Computed values

rigid-ion Morse (force field) gives ZnZrO3 (zinc zirconium oxide) (space group #161) an elastic constant C44 of 111.5 GPa, an isotropic Poisson ratio (VRH) of 0.268, a longitudinal wave velocity of the polycrystalline aggregate of 7.280 km/s, a transverse wave speed cT in a polycrystalline solid of 4.097 km/s and an elastic-constant Debye temperature TD of 600.6 K.
r2SCAN meta-GGA gives intermetallic WCo7 (space group #225) an elastic constant C44 of 157.2 GPa, a highest spin moment of any atom of 2.128 Bohr magnetons, a local orbital moment on the most magnetic species of 0.062 Bohr magnetons, an isotropic Poisson ratio (VRH) of 0.331, a longitudinal wave velocity of the polycrystalline aggregate of 5.684 km/s and a transverse wave speed cT in a polycrystalline solid of 2.858 km/s.